Crystal & Space group & Method & Result \\
\hline
Ce2Rh3Sn5 & Cmc21 & r²SCAN & states at the Fermi level 0.88 per eV per atom \\
CrZrO4 & P2/c & r2SCAN+U & hole mass (at 21° from a) 1.3 m_e; hole mass (at 19° from [101]) 4.8 m_e \\